Calculated properties

| Formula | System | Theory | Remark | Adsorption energy for molecular (undissociated) adsorption, negative if favourable [eV] |
|---|---|---|---|---|
| SiOCH, modeled as methylated amorphous SiO2 with 2.8 Si-CH3 and 1.4 OH per nm² | H2 adsorbed on a full inhibitor layer of (dimethylamino)trimethylsilane (bound by SiMe3(NMe2) + H* → SiC3H9* + C2H7N; 0.7 per nm²), simulation cell cross-section 1.45 nm² | r2SCAN+rVV10 | this method missed its lab check on layers' densities and losses; one patch of a glass that a learned potential made; the slab may have a lower form | -0.03 |
| Ru(0001) + (2×2)-O_hcp at θ = 1/4 | aniline adsorbed, simulation cell cross-section 1.01 nm² | optB88-vdW//r2SCAN+rVV10 | not checked against measurements | -1.64 |
| amorphous Al2O3 with 7.2 OH/nm² | MoO2Cl2 adsorbed on a full inhibitor layer of hexamethyldisilazane (bound by SiMe3(NHSiMe3) + H* → SiC3H9* + SiC3H11N; 2.7 per nm²), simulation cell cross-section 1.11 nm² | HSE06-D3(BJ)//r2SCAN+rVV10 | not checked against measurements; one patch of a glass that a learned potential made; the slab has a lower form | -0.69 |
| TiN(111), with a full layer of O in the places of the next N, and H on one O in three | ethanol adsorbed, 0.93 nm² cell | r2SCAN+rVV10 | not checked against measurements | -0.79 |
| NH2/NH-terminated amorphous Si3N4 (4.3 NH2/nm², 4.3 NH/nm²) | butyltrihydroxysilane adsorbed, simulation cell cross-section 1.16 nm² | r2SCAN+rVV10 | not checked against measurements; one patch of a glass that a learned potential made; the slab has a lower form | -1.44 |
| clean W(110) | tetrakis(dimethylamido)hafnium adsorbed on a full inhibitor layer of iodoethane (bound by EtI → C2H4* + I* + ½ H2; 2.7 per nm²), less one molecule per cell,, simulation cell cross-section 1.48 nm² | rev-vdW-DF2//r2SCAN+rVV10 | not checked against measurements; the reference layer relaxed to a lower form | -0.85 |
| clean Cu(111) | bis(ethylcyclopentadienyl)ruthenium adsorbed on a full inhibitor layer of trichloro(propyl)silane (bound by Si(nPr)Cl3 → SiC3H7Cl2* + Cl*; 2.0 per nm²), simulation cell cross-section 1.48 nm² | optB88-vdW//r2SCAN+rVV10 | not checked against measurements | -1.10 |
| bare Pt(111) | MoCl5 adsorbed on a full inhibitor layer of (dimethylamino)trimethylsilane (bound by SiMe3(NMe2) → SiC5H14N* + ½ H2; 1.8 per nm²), less one molecule per cell,, 1.67 nm² cell | r2SCAN+rVV10 | not checked against measurements | -3.71 |